reaction Rh(EtCp)(chd)* → Rh(EtCp)* + chd* on Rh(111) precovered with 10.2 H per nm², 1.57 nm² cell, chd: 1,3-cyclohexadiene
functional: rev-vdW-DF2
remark: DFT didn't follow the whole path
Rh-C distance in the transition state (breaking bond): 2.73 Å
magnitude of the transition state's imaginary frequency (rigid slab): 59 cm-1
net Bader charge on the adsorbate in the transition state: -0.15 e
zero-point correction to the forward barrier: -0.11 eV